Calculated properties

crystal & symmetry & system & measured & functional & remark & result \\
\hline
Ba3Ge2O6Sr & P-3m1, #164 & -2% biaxial strain in the (10-10) plane & - & B1WC & - & computed bandgap energy 3.24 eV \\
Al4As4GaSb & I-4m2, #119 & - & - & PET-OMat-S (machine-learned potential) & - & single-crystal elastic constant C44 46.15 GPa; ν (Hill average) 0.254; calculated Vickers hardness (empirical relation) 5.464 GPa; longitudinal wave velocity of the polycrystalline aggregate 5.236 km s⁻¹; polycrystalline transverse sound velocity 3.007 km s⁻¹; θD from elastic constants 340.7 K \\
Os2PO5 & I41/amd & - & - & CHGNet 0.3.0 (machine-learned potential) & without LO-TO splitting & top zone-centre optical mode 822 cm-1 \\
In2Ru & I4/mcm, #140 & on the lattice of RuSn2 & - & HSE06 & - & density of electronic states g(E) within roughly 0.4 eV on either side of the Fermi level 0.384 states/eV per atom; Voigt–Reuss–Hill shear modulus 68.96 GPa; VRH Young's modulus 154.4 GPa; single-crystal elastic constant C11 132.9 GPa; single-crystal elastic constant C12 66.62 GPa; single-crystal elastic constant C13 7.71 GPa \\
K2PdHg2Cl8 & C2/m & +1.5% biaxial strain in the (100) plane & - & sX-LDA & - & computed Eg^dir 3.409 eV \\
C4H8N2O2Se & P-1, #2 & - & - & HISS & doubtful & electron band mass 2.95 mₑ \\
Cu2Al2SSe3 & P1 & - & - & PET-OMat-S+D3(BJ) (machine-learned potential) & - & lowest optical phonon frequency at Γ (imaginary shown as negative) 46.41 cm-1 \\
hexagonal diamond silicon & - & +0.75% shear strain between [11-20] and [0001] & unstrained Si (phase not stated): electron mass = 0.19 m_e (light electrons (smaller of two masses)) & HSE06 & doubtful & electron band mass 0.27 mₑ \\
Hg5ZnSe5Te & P3 & - & - & ωB97X & - & computed bandgap energy 4.13 eV \\
CuCdHgGaTe4 & I-4 & - & - & PET-OMAD-S (machine-learned potential) & - & enthalpy of formation -0.22 eV per atom \\
ZrTiSn2Se2 & P4mm & - & - & PBEsol & - & lowest optical phonon frequency at Γ (imaginary shown as negative) 70.96 cm-1 \\
strontium cobalt tungstate & Fm-3m, #225 & - & - & LDA+U & - & net spin moment 0.30 μB per atom \\
NaTlIn2ICl3 & Pm & - & - & PET-OMat-S (machine-learned potential) & - & lowest optical phonon frequency at Γ (imaginary shown as negative) 21.66 cm-1 \\
NiMoO3 & R-3 & - & - & GAM & - & net spin moment 0.21 μB per atom \\
C12H4F4Cl2Se2 & P-1 & -1.5% uniaxial strain along [010] & - & HSE06+D3 & - & computed bandgap energy 2.57 eV \\
Ag3F7Mn & Cm, #8 & - & - & LDA & - & net spin moment 0.27 μB per atom \\
FeGa6Ge2 & P-62m, #189 & - & - & PBEsol+DMFT & - & largest long-lived d-shell local moment in the paramagnetic state 0.368 μB; largest instantaneous d-electron local moment 1.721 μB; quasiparticle mass enhancement 1.238 \\
Ag4Pd2Ti & C2/m, #12 & +1% uniaxial strain along [010], other dimensions held & - & EAM (force field) & doubtful: it relaxed to a cell whose proportions differ from the given one's by over 8% & strain energy 0.787 meV per atom; axial stress under uniaxial loading (tensile positive) 1.498 GPa \\
Ir4Mg2Si4Sr & I-42m, #121 & - & - & WC & - & density of electronic states g(E) within roughly 0.4 eV on either side of the Fermi level 0.385 states/eV per atom \\
Cl6Cs2NaTi & Fm-3m, #225 & at 6 GPa & - & optB88-vdW & - & electron spin polarization in an energy window around EF 100 %; largest local spin magnetic moment μ_spin 0.879 μB \\
CdGa2S2Se2 & P1, #1 & - & - & r²SCAN+rVV10 & - & enthalpy of formation -0.82 eV per atom \\
Al4In2N3P3 & P3m1, #156 & - & - & HSE06 & - & computed bandgap energy 0.00 eV \\
BiInSn & P-43m, #215 & on the lattice of AuSnBi & - & r²SCAN & doubtful & density of electronic states g(E) within roughly 0.4 eV on either side of the Fermi level 0.486 states/eV per atom \\
Bi3CsSn4 & P4/mmm, #123 & - & - & PBEsol & doubtful & density of electronic states g(E) within roughly 0.2 eV on either side of the Fermi level 0.447 states/eV per atom \\
AsBaCaH & P63mc, #186 & on the lattice of BaCaPH & - & PBEsol & - & Voigt–Reuss–Hill shear modulus 17.16 GPa; VRH Young's modulus 45.16 GPa; single-crystal elastic constant C11 72.83 GPa; single-crystal elastic constant C12 34.01 GPa; single-crystal elastic constant C13 33.61 GPa \\
FeMnNiPt3 & P4mm, #99 & at 6 GPa & - & PET-OMat-S (machine-learned potential) & not the ground state & cell volume per atom 12.9 Å^3/atom \\
Cr2FeGa & F-43m, #216 & - & - & mBEEF & doubtful & enthalpy of formation -0.01 eV per atom \\
AlCa4Zn2 & R-3m, #166 & - & - & mBEEF & - & density of electronic states g(E) within roughly 0.2 eV on either side of the Fermi level 0.700 states/eV per atom \\
FeNiPt2 & I4/mmm, #139 & - & - & BLYP & - & enthalpy of formation -0.23 eV per atom \\
AuGaHf & P-62m, #189 & - & - & HSE06 & - & incompressibility 138 GPa \\
Si3Ta2 & C2/m, #12 & - & - & r²SCAN & - & enthalpy of formation -0.27 eV per atom \\
GePbSn2 & P-6m2, #187 & +1.6% biaxial strain in the (10-10) plane, other dimensions held & - & HSE06 & - & density of electronic states g(E) within roughly 0.2 eV on either side of the Fermi level 0.094 states/eV per atom \\